{"compound": "KMnCrSe₃", "space_group": "P2₁/m, #11", "method": "DFT (r2SCAN)", "magnitude of the Mn quadrupole coupling constant [MHz]": 21.7, "highest NQR transition frequency for Mn [MHz]": 6.51, "chromium electric field gradient (Vzz) [×10²¹ V/m²]": 1.45, "chromium electric field gradient (EFG) asymmetry parameter": 0.46, "magnitude of the Cr quadrupole coupling constant [MHz]": 5.27, "highest NQR transition frequency for Cr [MHz]": 2.73}